{"compound": "Li2MnTeO6", "space_group": "C2", "system": "(100)-oriented surface, slab thickness = 4.7 Å", "method": "HSE", "VBM depth below vacuum [eV]": 6.95}
{"compound": "CoGa2", "space_group": "Fddd", "system": "(010)-oriented surface, slab thickness = 4.3 Å", "method": "AM05", "remark": "doubtful: it includes the strain energy of another functional's geometry", "specific surface energy [J m-2]": 1.59}
{"compound": "Ta4NbV3C8", "space_group": "Pmm2", "system": "neutral C vacancy (site 3 of 6), calculated in a cell of 32 atoms", "method": "SOGGA", "DOS within ~0.4 eV of EF [states/eV per atom]": 0.433}
{"compound": "monoclinic KO3Cl", "method": "GGA-PBEsol", "formation enthalpy [eV per atom]": -0.85, "experimental value": "formation enthalpy -0.82444 eV/atom (298.15 K)"}